DFT results

With rev-vdW-DF2//r2SCAN+rVV10, we obtain for SiF₂ on the 2×1 reconstructed Si(100) surface terminated by one H per dimer atom (non-dissociative adsorption, θ = 0.85 nm⁻²) (remark: not checked against measurements; at best metastable, as a reacted form is lower in r2SCAN+rVV10) an adsorption energy (negative if bound) of -0.27 eV.
Calculations on SiH₃ on hydroxylated α-cristobalite SiO₂(101) with 4.9 Q3 silanols per nm² (non-dissociative adsorption, θ = 0.61 nm⁻²) with r2SCAN+rVV10 (remark: this method missed its lab check) yield an adsorption energy (negative if bound) of -0.21 eV.
Calculations on H2O adsorbed on Ge(100)-(2×1), with one Cl on each dimer atom (coverage 0.78 per nm², intact) with RPA+rSE@PBEsol//r2SCAN+rVV10 (remark: not checked against measurements) yield an adsorption energy (negative if bound) of -0.60 eV.
Calculations on PH3 adsorbed on Rh(111) with rev-vdW-DF2 (remark: this method missed its lab check) yield an adsorption energy E_ads (negative = bound) of -1.72 eV.
Calculations on MeOH adsorbed on Si0.5Ge0.5(100)-(2×1), with one Cl on each dimer atom (non-dissociative adsorption, θ = 0.82 nm⁻²) with r2SCAN+rVV10 (remark: not checked against measurements; one random arrangement of the alloy) yield an adsorption energy (negative if bound) of -0.34 eV.
Calculations on AlH3(N(CH3)3) adsorbed on Ir(111) precovered with 11.6 Al per nm² (periodic surface cell of 1.03 square nanometres) with optB88-vdW//rev-vdW-DF2 (remark: the same calculation in rev-vdW-DF2 missed its lab check on clean surfaces; the surface itself rearranges; an adsorbed state may be short-lived; the search may have missed a lower arrangement of the layer) yield an adsorption energy E_ads (negative = bound) of -1.41 eV.
Calculations on Ru(C2H5)Cp(CO)2 adsorbed on Ru(0001) precovered with 3.1 C2H5 per nm² (periodic surface cell of 1.59 square nanometres) with optB88-vdW//rev-vdW-DF2 (remark: the same calculation in rev-vdW-DF2 missed its lab check on clean surfaces) yield an adsorption energy E_ads (negative = bound) of -2.75 eV and a shift in adsorption energy vs. the clean surface (positive if weaker) of -0.11 eV.
Calculations on SiCl4 adsorbed on β-Si3N4(0001) with 6.0 F and 6.0 NH per nm² (coverage 0.67 per nm², intact) with RPA+rSE@PBEsol//r2SCAN+rVV10 (remark: not checked against measurements) yield an adsorption energy (negative if bound) of -0.35 eV.